{"compound": "pyrochlore Gd2Hf2O7(110)", "method": "PET-MAD, on structures that it relaxed and DFT didn't", "remark": "on (110), O next to Gd, H to Gd and O", "barrier to splitting adsorbed H2O by a learned potential, which relaxed the structures [eV]": 0.02}
{"compound": "hafnium titanium nitride (Hf2TiN3)", "space_group": "I4/mmm", "system": "(001) facet", "method": "PET-MAD, on structures that it relaxed and DFT didn't", "remark": "on (001), O next to Hf, H to Hf and N", "barrier to splitting adsorbed H2O by a learned potential, which relaxed the structures [eV]": 0.58, "transition-state energy for splitting H2O by a learned potential, which relaxed the structures [eV]": -0.01}